At the mTASK level, the (10-10) surface of Sc3NiAu2 (space group P-3m1) (12.1 Å film) shows an electronic DOS in a window of about ±0.2 eV centered on the Fermi energy of 0.600 states/eV per atom. At the HSE06 hybrid DFT level, the (101̄0) ScNb₂B₆ surface (space group P6/mmm) (film thickness 18.6 Å) shows a calculated band gap of 0.00 eV. At the DFT (PBEsol) level, NbV₃Au₂ (space group Amm2) shows a V/N of 15.0 Å³ per atom. According to r2SCAN meta-GGA, the (010) Ru₃CuAl₈ surface (space group Immm) (film thickness 4.2 Å) has an electronic DOS in a window of about ±0.2 eV centered on the Fermi energy of 0.379 states/eV per atom. At the PET-OMAD-S (machine-learned potential) level, neutral H at an interstitial site in TaIr₇ (space group Fm3̄m) (32-atom supercell, Ir-rich conditions) shows an E_form of 0.77 eV. At the DFT (PBEsol) level, Ni6Cu4AlGa (space group C2/m) (remark: doubtful: the cell and its end members may not have kept one structure) shows an energy of mixing ΔE_mix (reference states: Ni₃Cu₂Ga and Ni₃Cu₂Al, both in space group P3̄m1) of -0.172 meV per atom. At the SG4 level, a neutral Au-site vacancy in AuCu₂Sn₃ (space group P6₃/mmc) (36-atom supercell, referenced to the pure elements) (remark: doubtful: it includes the strain energy of another functional's geometry) shows an E_form of 1.09 eV. At the HISS level, a neutral C-site vacancy (next to 2 Mo, 1 Nb and 3 Ti) in Ti₄NbMo₃C₄ (space group R3m) (supercell of 24 atoms) shows an electronic DOS in a window of about ±0.4 eV centered on the Fermi energy of 0.488 states/eV per atom. At the HSE06 hybrid DFT level, the (001) MgZrN₂ surface (space group Pnma) (film thickness 11.1 Å) shows a calculated band gap of 2.51 eV. According to TM, the (100) CaPtH₄ surface (space group Immm) (film thickness 3.9 Å) (remark: doubtful: it includes the strain energy of another functional's geometry) has a surface energy σ of 0.55 J/m2. At the r2SCAN+SOC level, Ga substituting for Nb in C15 NbCr2 (space group Fd-3m) (1 in 8) shows an electronic DOS in a window of about ±0.4 eV centered on the Fermi energy of 0.796 states/eV per atom. At the DFT (PBEsol) level, a (010) film of Ta3Mo2Rh (about 13 Å thick ({110} on the underlying cubic axes), with Cr for the outermost Mo) shows an electronic DOS in a window of about ±0.2 eV centered on the Fermi energy of 0.871 states/eV per atom, a spin polarization near the Fermi level of -12.14 % and a maximum spin magnetic moment on a single atom of 1.204 μ_B. According to OFR2, a neutral Mo-site vacancy (site 4 of 4) in TiNbMo₆ (space group Amm2) (32-atom supercell, referenced to the pure elements) (remark: doubtful: it includes the strain energy of another functional's geometry) has an E_form of 3.30 eV. According to rVV10, ZrSnSe₄ (space group Pmn2₁) has an electronic DOS in a window of about ±0.4 eV centered on the Fermi energy of 0.366 states/eV per atom. At the WC level, Ta₂Pt (space group I4/mmm) shows an electronic DOS in a window of about ±0.2 eV centered on the Fermi energy of 0.971 states/eV per atom and an average electron speed at the Fermi level of 3.893 10⁵ m/s. At the GAM level, the (010) Au₃In₅Sb surface (space group Imm2) (film thickness 13.9 Å) shows a work function φ of 4.00 eV. According to PET-OMAD-S (machine-learned potential), Sc₆Ir₅Pt (space group Cmmm) has a V/N of 16.4 Å³ per atom. According to HSE06 hybrid DFT, CoNi₂Cu₂Al₅ (space group P4mm) (remark: doubtful: it includes the strain energy of another functional's geometry) has a heat of formation of -0.49 eV atom⁻¹. According to PBEsol+U, Mo substituting for Mg in akimotoite (magnesium metasilicate) (1 of 8 replaced) has a total magnetization of the cell of 2 μ_B and a maximum spin magnetic moment on a single atom of 1.059 μ_B. According to N12, Al substituting for Ga (site 1 of 3) in Sr2Pd3AuGa4 (space group P-4m2) (1 in 16) (remark: doubtful: it includes the strain energy of another functional's geometry) has a substitution energy E_sub of 0.02 eV. At the DFT (PBEsol) level, the (100) PuIr₂Si₂ surface (space group P4/nmm) (film thickness 6.1 Å) (remark: not the ground state) shows a mean NN distance of 2.496 Å, a film thickness t from the outermost nuclear positions of 4.296 Å and a minimum interatomic distance of 2.332 Å. At the r2SCAN meta-GGA level, Ge₃SiC (space group Cm) shows a heat of formation of 0.35 eV atom⁻¹. According to DFT (PBEsol), Ta₅Nb₂ (space group I4/mmm) has a min. optical phonon freq. at Γ (imag. as negative) of 44.45 1/cm. According to HISS+SOC, the (100) CdHg₂SeTe₂ surface (space group Cmc2₁) (film thickness 6.7 Å) has an ionization potential of 6.04 eV.